Simulation summary

Compound; System; Functional; Remark; Result
non-crystalline Al3O3N; reaction Al-N + HCl → Al-Cl + H-N of one molecule with one Al-N bond, at one 1.87 Å bond picked for a low transition state, with the attacked Al bonded to 2 O and 2 N, and the leaving N to 4 Al at angles of 82°, 110° and 156° to the bond; PBE0-D3(BJ) on r2SCAN+rVV10 geometries; a learned potential made the glass; computed Γ-point band gap of the cell before the molecule is introduced 5.35 eV
amorphous Ta3N5; reaction Ta-N + HCl → Ta-Cl + H-N of one molecule with one Ta-N bond, at one 2.04 Å bond picked as typical, with the attacked Ta bonded to 5 N, and the leaving N to 4 Ta at angles of 97°, 98° and 140° to the bond; PBE0-D3(BJ) on r2SCAN+rVV10 geometries; "a learned potential made the glass; the molecule splits at another bond first; the attacked bond doesn't fully break"; computed E_g (supercell, Γ, product state) 2.94 eV
amorphous SrTiO3; reaction Sr-O + HF → Sr-F + H-O of one molecule with one Sr-O bond, at one 2.54 Å bond picked for a low product, with the attacked Sr bonded to 7 O, and the leaving O to 1 Ti and 3 Sr at angles of 100°, 104° and 146° to the bond; r2SCAN+rVV10; a learned potential made the glass; computed Γ-point band gap of the cell before the molecule is introduced 3.64 eV
non-crystalline Zr2Al2O7; reaction Zr-O + H2 → Zr-H + H-O of one molecule with one Zr-O bond, at one 2 Å bond picked for a low product, with the attacked Zr bonded to 6 O, and the leaving O to 3 Zr at angles of 103° and 126° to the bond; PBE0-D3(BJ) on r2SCAN+rVV10 geometries; "a learned potential made the glass; the attacked bond doesn't fully break"; "computed zone-centre energy gap of the cell at the reaction's saddle point 6.08 eV; computed E_g (supercell, Γ, product state) 5.90 eV"